Calculated properties

amorphous HfO$_{2}$ with 6.7×10¹⁴ OH/cm², reaction Hf(NMe2)4 → HfC8H24N4(H)* (in which the surface's O-H bond parts, with what it took from the surface in brackets; Hf(NMe2)4 = tetrakis(dimethylamido)hafnium) at a full inhibitor layer of hexafluoroacetylacetone (enol) (bound by Hhfac + OH* → C5HO2F6* + H2O; 2.5 per nm²), 1.19 nm² supercell | r2SCAN+rVV10 (remark: an unconfirmed saddle; one patch of a glass that a learned potential made) | Bader atomic charge of the O atom taking part in the reaction, at the transition state: -1.30 e | Bader atomic charge of the H atom taking part in the reaction, at the transition state: 0.56 e | Bader atomic charge of the N atom taking part in the reaction, at the transition state: -1.20 e
bare monoclinic ZrO2(-111), etch step *Zr + *OH + HCl(g) → *Zr-Cl + H2O(g) (HCl turning OH into H2O; once the site has reacted with 1 HCl), 1.33 nm² cell | r2SCAN+rVV10 | q$_{TS}$(O) of the reacting atom (Bader): -1.30 e | q$_{TS}$(Cl) of the reacting atom (Bader): -0.37 e | q$_{TS}$(H) of the reacting atom (Bader): 0.38 e